{"formula": "bixbyite yttrium oxide", "case": "(N(O) + F(O)) complex, in its lowest form at each charge", "xc": "hybrid DFT (HSE06)", "remark": "the pair may not be bound; not checked against measurements", "trap level Et − Ev (3+/+) [eV]": 1.51}
{"formula": "an intermediate of the gas-phase ligand exchange MoHCp(CO)3 + AlH3 → MoH2(CO)3 + AlH2Cp", "case": "singlet, with both the old and the new bonds", "xc": "ωB97X-D3(BJ)", "d(Al–C) for the bond formed by the reaction [Å]": 2.04, "Al-C MBO (bond formed on reaction)": 1.02}
{"formula": "second transition state in the aqueous cleavage of the Ga-O bond of Ga(OH)2(H2O)-OZn(OH)(H2O)2 (a cluster model of an oxide of In, Ga, Zn or Sn, such as IGZO or ITO) by F⁻", "case": "3 further explicit waters, etchant at 1 mol/L, a path on which the metal first binds the new group; at this point: Ga-O breaks", "xc": "ωB97M-V/SMD//B3LYP-D4", "Wiberg bond order between the central Ga and the leaving O": 0.11, "IAO atomic charge at the Ga centre [e]": 1.36, "partial charge on the leaving oxygen from intrinsic atomic orbital analysis [e]": -1.03}
{"formula": "oxygen-vacancy–fluorine complex near the interface of an amorphous HfO2 film on amorphous InGaZnO4", "case": "0.8 Å into the amorphous InGaZnO4 from interface 1", "xc": "hybrid DFT (HSE06)", "remark": "one site in one model; a nearby site is lower; a lower state of another sort isn't counted; includes a wider rearrangement of the stack; a lower structure may be missing; not checked against measurements", "fluorine binding energy with respect to interstitial F 5.0 Å into amorphous InGaZnO4 (positive = bound), Fermi level at the valence-band maximum of amorphous InGaZnO4 [eV]": 0.54, "energy to release F to an interstitial site 5.0 Å into amorphous InGaZnO4, Fermi level at mid-gap of amorphous InGaZnO4 [eV]": 0.54, "binding energy of F relative to interstitial F at 5.0 Å into the amorphous InGaZnO4, positive for bound, EF at the a-InGaZnO4 CBM [eV]": 0.54}